Simulation summary

Crystal & Case & Method & Remark & ⁷⁵As nuclear quadrupole coupling constant [MHz] & Site spin magnetisation (Voronoi-cell integration) [electrons] \\
\hline
zinc-blende gallium arsenide & gold dopant on a gallium site (Au_Ga), charge +1, spin 3/2, about C3v symmetry, nucleus: As with 4 Ga at 2.45 to 2.46 Å, 6.19 Å from the atom with the most spin, mean of 6 alike & DD-PBE0 on HSE06 geometries & the ground state is unsure & 9.93 & 0.043 \\